bixbyite In2O3 [Ia-3], Mg on In's site next to interstitial F, charge -1, spin 1/2, on the In site with 6 O at a mean 2.18 Å, about C1 symmetry, nucleus: In with 6 O at 2.13 to 2.26 Å, 2.26 Å from the atom with the most spin; r2SCAN on HSE06 geometries (remark: a lower, rearranged state exists; the isotropic part lacks core polarization); ¹¹⁵In isotropic hyperfine constant -76.4 MHz; b(¹¹⁵In) (A∥ = a + 2b) -2.43 MHz